| crystal | space group | system | method | remark | Ea of the net-transport (non-tracer) diffusivity of Au at 300 °C [eV] | log10 of the mass-transport (non-tracer) diffusion coefficient of Au in cm²/s at 100 °C | log10 of the mass-transport (non-tracer) diffusion coefficient of Au in cm²/s at 300 °C | log10 of the mass-transport (non-tracer) diffusion coefficient of Au in cm²/s at 400 °C |
|---|---|---|---|---|---|---|---|---|
| AuAl2 | Fm-3m | stoichiometric crystal | PBEsol + transition-state theory with r2SCAN vibrations | the same calculation in r2SCAN missed its lab check on diffusion in compounds; a lower path may exist | 2.62 | -36.7 | -24.3 | -20.9 |